Calculated properties

With HSE06 ΔSCF on r2SCAN+rVV10 geometries, we obtain for an O atom (in C7H12HfNO; bonded to H and Hf, and to La of the surface; accepting an H bond from O) of the adsorbed product of the step O-Hf(C5H5)(NMe2)2* + H2O → O-Hf(C5H5)(NMe2)(OH)* + HNMe2 (earlier: HfCp(NMe2)3 binds at O-H and loses NMe2 as HNMe2) on hydroxylated hexagonal La2O3(0001) (10.0 OH/nm²) (coverage 0.83 per nm²) (remark: its lab check passed, but had no case like this; one of several forms of this termination; the surface is metastable, as it has a lower form; the product may have lower forms; a little less sure, as it converged slowly) an E_B(O 1s) (adsorbate-free surface E_vac = 0, calibrated to one experimental line) of 534.99 eV.
Calculations on a Si atom (bonded to 4 N at 1.69 to 1.81 Å; 1.7 Å from the defect's centre; 3.0 Å into the amorphous Si3N4 from the interface at the N face (000-1) of GaN) at an N vacancy (charge +3; 4.0 Å into the amorphous Si3N4 from the interface at the N face (000-1) of GaN) in a stack of polar-oriented GaN with Si3N4 overlayers with HSE06 ΔSCF (remark: atoms' shifts narrowly missed their lab check; one small model of the interface; the frozen core made Si's shifts 12% too large in test molecules) yield a Si 2p binding energy shift with respect to the same atom without the defect of 2.14 eV.
With PBEsol (partly with r2SCAN force constants) + T-matrix, we obtain for the iron interstitial (Fe_i) in diamond (carbon) (charge -1, 1 unpaired electron) (remark: not checked against measurements; leaves out scattering by the defect's spin or reorientation; rough, as its spin state depends on the k-points; sensitive to a small gap between the defect's levels) a lowest resonance frequency in phonon scattering from the phase shifts, including broad resonances of 5.0 THz.
Calculations on an ordered monolayer of the phosphonic acid C12H27O3P (R-PO(OH)2 → RPO3H* + H*, R = dodecyl, H* on a surface anion) on bare rutile SnO2(110) with rev-vdW-DF2 (remark: not checked against measurements; sensitive to the slab's thickness; a small difference, which magnifies errors; at one density or more, not every molecule is bonded to the surface; at one density or more, a proton has passed between the heads, so the equation gives their average form) yield a differential reaction energy per molecule from 3.11 to 4.66 molecules/nm² (negative = favorable) of -2.0 eV.
Calculations on the reaction Si-O + CH3OH → Si-OCH3 + H-O of one molecule with one Si-O bond in amorphous Si2N2O network (at one 1.63 Å bond picked for a low transition state and for a low product, with the attacked Si bonded to 3 O and 1 N, and the leaving O to 2 Si at an angle of 120° to the bond) with transition-state theory on r2SCAN+rVV10 (remark: not checked against measurements; a learned potential made the glass; may be several orders of magnitude too high; the attacked bond doesn't fully break; no tunnelling or back reaction) yield a log10 of the first-order rate constant in s⁻¹ at 25 °C for a molecule adjacent to the bond of -2.8 and a log10 per-bond rate (s⁻¹, equilibrated with 1 bar of gas, 25 °C) of -3.0.
With rev-vdW-DF2//r2SCAN+rVV10, we obtain for the etch step (*Si)2(*SiH)Si(NH2) + HBr(g) → (*Si)2(*SiH)SiBr + NH3(g) (HBr replacing NH2) on slab of Si(100)-(2×1) with one NH2 and one H bonded to every dimer, NH2 lining one side of the row and H the other (1.18 nm² cell) (remark: not checked against measurements) an energy of the separated products relative to the separated reactants of -0.80 eV, a final-state energy relative to the separated reactants (products still adsorbed) of -1.03 eV and a desorption energy E_des of the volatile product of 0.23 eV.
With transition-state theory on HSE06-D3(BJ)//r2SCAN+rVV10 with a CCSD(T) cluster correction, we obtain for the etch step (*N)2(*NH)Ti(NH2) + HF(g) + H2O(g) → (*N)2(*NH)TiF + H2O(g) + NH3(g) (HF replacing NH2, with H2O as the proton's relay; Ti in place of the reacting Si atom) on β-Si3N4(0001) with 6.0 NH2 and 6.0 NH per nm² (1.50 nm² cell) (remark: r2SCAN+rVV10 missed its lab check on barriers; a higher saddle may lie on the way; a proton is already shared or passed in the adsorbed state) a log10 of the rate constant in s⁻¹ for reaction from the adsorbed state at 25 °C of 6.2, a log10 of the rate constant in s⁻¹ for reaction from the adsorbed state at 250 °C of 8.9 and a log10 of the rate constant in s⁻¹ for reaction from the adsorbed state at 600 °C of 10.4.
Calculations on a beryllium substitutional on zirconium (BeZr) in cubic zirconium nitride (Fm-3m) (rich limits set by the pure elements or spontaneous vacancies, ignoring other compounds) with r2SCAN meta-GGA (remark: not checked against measurements) yield a solution energy of Be under Zr-rich conditions, relative to bulk Be of 2.55 eV and a solution energy of Be under N-rich conditions, relative to bulk Be of 0.33 eV.
With HSEsol, we obtain for the complex formed by a calcium substitutional on lanthanum and a fluorine substitutional on oxygen (CaLa–FO) in rhombohedral perovskite LAO (in its lowest form at each charge) (remark: not checked against measurements) a transition level ε(+1/0) measured from the VBM of 0.10 eV.
With LAK on r2SCAN geometries, we obtain for an O atom (bonded to 1 In and 3 Ga; 3.22 Å from the defect) at interstitial H (charge -1; as a hydroxyl; nearest metals Ga at 2.5 Å, Ga at 2.5 Å, Ga at 2.7 Å, Ga at 2.9 Å and Zn at 2.9 Å) in non-crystalline In–Ga–Zn oxide with [In]:[Ga]:[Zn] = 1:4:1 (remark: such values missed their lab check; a learned potential made the glass; metals trap two of the electrons, and in HSE06 such forms are almost never as stable as charge +1; includes a lasting rearrangement of the glass) a ¹⁷O C_Q of 3.32 MHz.
With HISS + transition-state theory with r2SCAN prefactors, we obtain for Cl on O's site in amorphous In-Zn oxide (In:Zn = 1:2) (mean over sites) (remark: a learned potential made the glass; not checked against measurements; a lower hop is often missed; one hop doesn't show how mobile it is) a log10 k_hop for Cl relocating by its lowest-barrier hop, k in s⁻¹, q = +1, 100 °C of -13.7, a log10 k_hop for Cl relocating by its lowest-barrier hop, k in s⁻¹, q = +1, 250 °C of -6.1 and a log10 k_hop for Cl relocating by its lowest-barrier hop, k in s⁻¹, q = +1, 400 °C of -1.9.
Calculations on the HF + Hf(OH)3(OHfF3) reaction yielding HfF4 + Hf(OH)4 in water (undissociated molecules at 1 mol/L in pure water, no explicit solvent) with ωB97M-V/C-PCM//B3LYP-D4 (remark: checked against only a few measurements) yield a Gibbs free energy of reaction at 25 °C of -17.9 kJ/mol.
With r2SCAN ΔSCF on r2SCAN+rVV10 geometries, we obtain for a C atom (in a molecule with no bond to the surface; bonded to 3 H and C; one of 6 alike) of intact adsorbed Mo(NtBu)2(NMe2)2 on (101) surface of α-cristobalite SiO2 bearing 2.4 trimethylsiloxy and 2.4 OH groups per square nanometer (coverage 0.61 per nm²) (remark: not checked against measurements; one of several forms of this termination) a core-level C 1s binding-energy shift (relative to C bonded to 3 H and C in gaseous Mo(NtBu)2(NMe2)2) of -0.60 eV, an initial-state part of the C 1s shift (relative to C bonded to 3 H and C in gaseous Mo(NtBu)2(NMe2)2) of -0.08 eV and a final-state (screening) part of the C 1s shift (relative to C bonded to 3 H and C in gaseous Mo(NtBu)2(NMe2)2) of -0.52 eV.
Calculations on one Ar atom in amorphous La2Si2O7 network (at one cell's bottleneck, in a ring of 4 La, 1 Si and 5 O atoms, centred 1.68 Å from the nearest atom of the undisturbed glass, closest contact Ar to O 2.60 Å) with transition-state theory on r2SCAN+rVV10 (remark: not checked against measurements; a learned potential made the glass; bonds of the glass change; one of the path's saddles is unconfirmed, so the barrier may be too low; uncertain by an order of magnitude or more; a real film may be far more permeable) yield a log10 of that cell's dilute-gas permeability in mol/(m s Pa) at 25 °C of -54.6, a log10 of that cell's dilute-gas permeability in mol/(m s Pa) at 200 °C of -39.6, a log10 of that cell's dilute-gas permeability in mol/(m s Pa) at 400 °C of -32.0 and a log10 of that cell's dilute-gas permeability in mol/(m s Pa) at 900 °C of -24.2.
With RPBE//rev-vdW-DF2, we obtain for the reaction Rh(EtCp)(cod)* + O* → Rh(EtCp)* + cyclo[CH(O)CH2CH2CHCHCH2CH2CH]* on Rh(211) precovered with 7.9 O per nm² (1.78 nm² cell, cod: 1,5-cyclooctadiene) (remark: the layer rearranges into a higher form than its reference, and a lower one may exist; the barrier may be too high, as the path starts above the reactants' lowest state; only an estimate, as no saddle converged) a ΔE‡ from the separately adsorbed reactants of 2.51 eV.
With binary-encounter-Bethe (BEB) theory on G0W0 levels//ωB97X-D3(BJ), we obtain for gaseous MnI(CO)4 (name: tetracarbonyliodomanganese) (remark: not checked against measurements) a maximum total electron-impact ionization cross section of 20.4 Å² and an electron ionization (EI) cross-section peak energy of 86 eV.
With ωB97M-V/C-PCM//B3LYP-D4 with no outer waters and a literature proton hydration energy, we obtain for the aqueous-phase conversion of [Ta(C6H5O7)(OH)3]⁻ to [TaO(C6H5O7)(OH)2]²⁻ with release of H⁺ (ligand, in any protonation state: citrate) (remark: the same calculation in ωB97M-V/SMD missed its lab check) an ionisation constant pKa at 25 °C of 7.2.
Calculations on the reaction Si(OH)3-OGa(OH)2(H2O) + HF (aqueous Si–O cleavage, Ga silicate cluster model) (3 further explicit waters, etchant at 1 mol/L, an alternative to the lowest path found, associative path) with r2SCAN-D4/SMD//B3LYP-D4 (remark: this method missed its lab check; the metal has fewer neighbors than in many solids, so may react far more easily than its film; the metal may hold too few waters; forms with a further bridge, which can be much lower, were left out) yield a maximum Gibbs energy rise from the reactants or any minimum to a later transition state at 25 °C of 61.4 kJ/mol.
With HISS, we obtain for oxygen interstitial near the heterointerface of an amorphous HfO2 film on amorphous InGa3Zn2O8 (0.1 Å into the amorphous HfO2 from interface 2, bonded to 1 Hf + 2 O at charge +2, bonded to 2 Hf + 1 In at charge -2) (remark: one site in one model; the same calculation in HSE06 missed its lab check) a thermodynamic charge-state transition energy (+2/+1) measured from the valence band top of amorphous InGa3Zn2O8 of 1.18 eV and a thermodynamic charge-state transition energy (+1/0) measured from the valence band top of amorphous InGa3Zn2O8 of 1.17 eV.
Calculations on atomic H adsorbed on Al-terminated RuAl(100) precovered with 5.6 Cl per nm² (1.07 nm² cell) with rev-vdW-DF2 (remark: the search may have missed a lower arrangement of the layer) yield a net QTAIM charge on the adsorbate of -0.32 e, a work function shift upon adsorption of -0.05 eV and a highest harmonic vibrational frequency of the adsorbate of 1818 cm^-1.
With HSE06 on r2SCAN+rVV10 geometries, we obtain for a free-standing (001) slab of tetragonal (P42/nmc) Hf0.5Zr0.5O2 with 6 cation layers (indexed on a 3.6 × 3.6 × 5.2 Å cell, Hf and Zr in alternate planes, with 1 × (O replaced by 2 Cl) on each face per 26 Å² cell) (remark: not checked against measurements; it may have no barrier to the lower form; only metastable) a γ_surf (mean of both faces, relative to the crystal and free HCl and H2O at 0 K) of 1.23 J/m^2 and an energy above the monoclinic bulk (space group P21/c), with HCl and H2O referenced to the free molecules at 0 K of 451.8 meV per cation.
With HSE06 on r2SCAN geometries, we obtain for indium on the aluminum sublattice at the Al-core 30° Shockley partial dislocation in cubic aluminum arsenide (F-43m) (Burgers vector 1/6⟨112⟩, line along ⟨110⟩, glide plane (111), core structure: glide set, with its core atoms paired along the line, one defect per 16.1 Å of line) (remark: not checked against measurements) a lowest-formation-energy charge state in the dislocation core, E_F at midgap of 0.00 e and a lowest-formation-energy charge state in the bulk crystal, E_F at midgap of 0.00 e.
With HSE06 ΔSCF on r2SCAN+rVV10 geometries, we obtain for a Cl atom (bonded to Ge of the surface) of reacted SiH3Cl (split into SiH3 (on Ge) and Cl (on Ge)) on clean Ge(100)-p(2×2) surface with asymmetric dimers (coverage 0.78 per nm²) (remark: its lab check passed, but had no case like this; other products may be lower) an E_B(Cl 2p3/2) (adsorbate-free surface E_vac = 0, calibrated to one experimental line) of 203.04 eV.
Calculations on an N atom (bonded to 2 C and Ti, and to Zr of the surface; one of 2 alike) of intact adsorbed Ti(NMe2)4 on clean monoclinic ZrO2(-111) surface (coverage 0.75 per nm²) with PBEsol ΔSCF on r2SCAN+rVV10 geometries (remark: not checked against measurements) yield a ΔE_B(N 1s) relative to N bound to 2 C and Ti in TDMAT vapor of -0.18 eV.